Crystal, Case, Method, Remark, Potential energy relative to the slab at rest and the projectile at infinity [eV]
"Ge(100)-(2×1), with one Cl on each dimer atom", "one impact of a neutral 25 eV Ar atom, incident along the normal, aimed at a point 0.1 Å from the highest atom, which is Cl, on a line that passes 0.10 Å from Cl 2.0 Å above the top and 0.69 Å from Ge at the top, slab at 0 K, at the moment of the greatest force on the projectile", RPBE on r2SCAN geometries, "not checked against measurements; one trajectory, not a mean", 14.28